SevenNet-0 (machine-learned potential) gives Bi2ScTiO6 [R3, #146] (remark: doubtful: the cell and its end members may not have kept one structure) a ΔE_mix vs. R3c BiScO3 and R3c BiTiO3 of -8.014 meV per atom.